First-principles data

When Hg on Ge's site in diamond-cubic Ge (space group Fd-3m) (at the measured lattice, charge -2) is calculated with r2SCAN (remark: such values missed their lab check; one k-point can split like atoms by about 0.3 eV), the initial-state Ge 2p binding-energy shift from the perfect crystal (mean over 3 atoms 2.5 Å from the defect's centre, the lower in value of 2 sorts there) is -1.01 eV, the initial-state Ge 2p binding-energy shift from the perfect crystal (one atom 2.5 Å from the defect's centre, the higher in value of 2 sorts there) is -0.95 eV and the initial-state Ge 2p binding-energy shift from the perfect crystal (mean over 11 atoms 4.0 Å from the defect's centre) is -0.49 eV.

When a complex of substitutional phosphorus on the silicon site and interstitial fluorine (P(Si)–F(i)) in zinc-blende Si0.5Ge0.5 (chemically ordered alloy, defect charge 0) is calculated with r2SCAN (remark: such values missed their lab check; one k-point can split like atoms by about 0.3 eV), the initial-state Ge 2p binding-energy shift from the perfect crystal (one atom 3.7 Å from the defect's centre, the highest in value of 3 sorts there) is 0.42 eV, the initial-state Si 2p binding-energy shift from the perfect crystal (one atom 4.1 Å from the defect's centre) is 0.07 eV, the initial-state Si 2p binding-energy shift from the perfect crystal (mean over 2 atoms 4.9 Å from the defect's centre) is 0.10 eV, the initial-state Ge 2p binding-energy shift from the perfect crystal (one atom 5.0 Å from the defect's centre) is -0.29 eV and the initial-state Si 2p binding-energy shift from the perfect crystal (one atom 5.0 Å from the defect's centre) is 0.09 eV.